When Bi3GaSe6 (R3m) is calculated with HSE06+D3(BJ) (remark: without LO-TO splitting), the top optical phonon is 216 cm⁻¹.

When Fe2Co (P-3m1) (-3% biaxial strain in the (0001) plane) is calculated with HSE06, the calculated band gap is 0.0 eV.

We ran r²SCAN on Ti₃C₂N (I4/mmm, No. 139) and found that its energy of formation is -1.4 eV per atom.

We ran PBEsol on AuAg₂Na₃C₆ (C2/m, No. 12) and found that its static permittivity is 7.

We ran PBEsol+U on MoFr₂OCl₅ (I4mm, No. 107) and found that its volume is 30 Å³ per atom.

We ran PBEsol on Mo2Ru3Ag2Rh (Amm2) and found that its bulk modulus is 248 GPa.

We ran SevenNet-0 (machine-learned potential) on Pt6InAl (P4/mmm) and found that its volume is 16 Å³ per atom.

We ran LDA on CsZn4Bi3 (P4/mmm) and found that its calculated band gap is 0.0 eV.